DFT results

crystal & symmetry & case & theory & remark & result \\
\hline
Cd2Re2O7 & Fd-3m, no. 227 & - & PBE+D3 & - & site-resolved spin magnetic moment of Re 0.00 μ_B \\
ordered GeTe0.25Se0.75 & R3m, no. 160 & - & r2SCAN+rVV10 & - & one-dimensional rms displacement of Ge atoms at 0 K 0.049 Å; one-dimensional rms displacement of Te atoms at 0 K 0.039 Å; one-dimensional rms displacement of Se atoms at 0 K 0.048 Å \\
YZr4Co5 & P4/mmm, no. 123 & - & r2SCAN + SOC & - & anisotropy constant K -0.064 MJ/m³; MAE -0.014 meV per magnetic atom \\
Zr2MnFe & P4/mmm, no. 123 & - & r²SCAN & - & TC 763 K; T_MFA 1020 K; paramagnetic Curie–Weiss temperature 961 K; total magnon bandwidth W_mag 386 meV; quadratic spin-wave dispersion coefficient 958 meV Å²; exchange stiffness 19 pJ/m \\
ScFeP & Pnma, no. 62 & - & r2SCAN + SOC & - & anisotropy constant K 0.20 MJ/m³; MAE 0.055 meV per magnetic atom; anisotropy field 0.94 T; dimensionless magnetic hardness (κ) 0.93; BH_max limit 58 kJ/m³ \\
Fe2Pt8Al & C2/m, no. 12 & - & r2SCAN + SOC & - & anisotropy constant K 2.58 MJ/m³; MAE 1.3 meV per magnetic atom; anisotropy field 11 T; dimensionless magnetic hardness (κ) 2.96; BH_max limit 74 kJ/m³ \\
Sr2RhIr & Cm & 193Ir Mössbauer spectrum & r2SCAN+rVV10 & - & Ir quadrupole splitting 2.38 mm/s; Ir-site Vzz 15.1 ×10²¹ V/m²; EFG asymmetry (Ir) 0.36 \\
Ba4B2ON4 & Cmce, no. 64 & point defect C_O, growth conditions most conducive to defect formation & r2SCAN with HSE06 band edges & - & defect formation energy at the valence band maximum (q = +4) -2.86 eV; defect formation energy at the valence band maximum (q = +3) -1.49 eV; defect formation energy at the valence band maximum (q = +1) 1.70 eV \\
monoclinic ZrO2 & P21/c & Si on Zr's site next to interstitial H & HSE06 & some electrons of Si_Zr(-2) may be the host's own; a level of Si_Zr–H_i may be missing & association energy for n-type limit, EF = Ec (energy cost of separating the pair) 0.80 eV \\
CaY2P & R-3m, no. 166 & - & r2SCAN+rVV10 & - & Ca-site Vzz -1.33 ×10²¹ V/m²; Ca quadrupolar coupling magnitude 1.31 MHz; Ca NQR frequency ν_NQR (highest line) 0.281 MHz; Y-site Vzz 0.13 ×10²¹ V/m²; P-site Vzz 1.19 ×10²¹ V/m² \\
SrCrN3 & P21/m, no. 11 & - & r2SCAN + SOC & - & orbital contribution to the Cr magnetic moment with spins oriented along [0.52 0 1] -0.009 μ_B; orbital contribution to the Cr magnetic moment with spins oriented along [1 0 −0.07] -0.012 μ_B \\
Mn2NiPtN & P4/mmm & - & r2SCAN + SOC & - & anisotropy constant K 2.47 MJ/m³; MAE 0.46 meV per magnetic atom \\